Calculated properties

Calculations on H_i^{0} in As2K2Si (Ibam) (30-atom supercell) with r²SCAN yield a largest shift of a host atom of 0.181 Å.
With r²SCAN, we obtain for C_i^{0} in Au5Ca4Si3 (Cm) (36-atom supercell) a largest shift of a host atom of 0.502 Å.
Calculations on Vac_O^{0} (site 5 of 5) in NiO10Se2V2 (P-1) (30-atom supercell) with r²SCAN yield a largest shift of a host atom of 0.372 Å.
With r²SCAN, we obtain for a neutral Zr interstitial in Hf2ZrN (Pnna) (32-atom cell) a largest shift of a host atom of 0.461 Å.
With r²SCAN, we obtain for O_i^{0} in AlN6Sc5 (P-3m1) (48-atom supercell) a largest shift of a host atom of 0.412 Å.
With r²SCAN, we obtain for V_Nb^{0} (site 2 of 5) in Al3Nb12Sn (Pmmm) (32-atom supercell) a largest shift of a host atom of 0.126 Å.
Calculations on As_i^{0} in As2In6PSb3 (Cm) (24-atom supercell) with r²SCAN yield a largest shift of a host atom of 0.787 Å.
Calculations on N_i^{0} in Ir2Si2Sr (I4/mmm) (25-atom supercell) with r²SCAN yield a largest shift of a host atom of 0.278 Å.